Calculations on the reaction Co(CF3COO)* + CF3COOH(g) → Co(CF3COO)2* + H* (on O) at a top Co atom (originally bonded to 5 O) on clean CoO(100) slab (surface unit cell of 1.42 nm²) with rev-vdW-DF2//r2SCAN+rVV10 (remark: not checked against measurements; includes a rearrangement of the surface; its electronic state is in doubt) yield a reaction energy for uptake of the ligand of -1.96 eV.
With r2SCAN on HSE06 geometries, we obtain for a defect pair of a substitutional F impurity at the O site and a substitutional Mg impurity at the Hf site in polar orthorhombic HfO2 [Pca21] (charge 0, spin 1/2, on the O site with 3 Hf at a mean 2.10 Å, about C1 symmetry, nucleus: O with 3 Hf at 2.05 to 2.14 Å, 2.76 Å from the atom with the most spin) (remark: this charge is never the stable one; the electron may be partly the host's own; in a test radical the isotropic part was over 25% off the all-electron value) an a_iso(¹⁷O) of -6.15 MHz and a ¹⁷O dipolar hyperfine coupling T (A∥ = a_iso + 2T) of -4.67 MHz.
Calculations on Al(CH3CH(CH2)CH3)F2 fragment on the aluminum/Ru-terminated RuAl(110) surface with detailed balance with unit sticking on optB88-vdW//rev-vdW-DF2 (remark: the same calculation in rev-vdW-DF2 missed its lab check on binding energies) yield a log10 of the rate constant for desorption in s⁻¹ at 200 °C of -2.3, a log10 of the rate constant for desorption in s⁻¹ at 300 °C of 1.2 and a log10 of the rate constant for desorption in s⁻¹ at 400 °C of 3.6.
With ωB97M-V//ωB97X-D3(BJ), we obtain for gaseous W(C2H4)(CO)5⁻ (in loosely held pieces, anion of: pentacarbonyl(ethylene)tungsten) a ground-state spin multiplicity (2S + 1) of 2.